Simulation summary

gas-phase reaction P(iBu)Cl2 → PCl2 + iBu; a collision-limit estimate on PBE0-D3(BJ) (remark: not checked against measurements); log10 of an upper bound on the high-pressure rate constant in s⁻¹ (200 °C) -10.7; log10 of an upper bound on the high-pressure rate constant in s⁻¹ (300 °C) -5.3; log10 of an upper bound on the high-pressure rate constant in s⁻¹ (400 °C) -1.5
gas-phase reaction WMe6 → WMe5 + Me; a collision-limit estimate on ωB97M-V//PBE0-D3(BJ) (remark: not checked against measurements); log10 of an upper bound on the high-pressure rate constant in s⁻¹ (200 °C) 3.1; log10 of an upper bound on the high-pressure rate constant in s⁻¹ (300 °C) 5.9; log10 of an upper bound on the high-pressure rate constant in s⁻¹ (400 °C) 7.9